Calculated properties

Calculations on Ca5La2O6 in R-3m with r2SCAN0 (remark: the magnetic order is undecided) yield a magnetic moment per atom of 0.15 μB per atom.